Computed values

crystal, symmetry, system, theory, remark, result
ordered PtSe₀.₇₅S₀.₂₅Te, -, two-dimensional (2D) nanosheet, HSE06@PBE, -, calculated VBM–CBM gap 1.41 eV
Hf₃SSe₂Te₃, P3m1, "substitutional Cl impurity at the Te site (Cl(Te)) (site 2 of 3), 8.33% Cl", r2SCAN+D3(BJ), -, density of states N(E) averaged over approximately EF ± 0.4 eV 0.244 states/eV per atom
ordered InP₀.₄As₀.₆, Imm2, -, GFN1-xTB (tight binding), -, polycrystalline shear wave velocity 1.866 km s⁻¹; ΘD (elastic) 207.5 K
Ga₂AlP₂Sb, P3m1, -, DFT (PBEsol), without LO-TO splitting, highest optical phonon frequency at Γ 418 cm^-1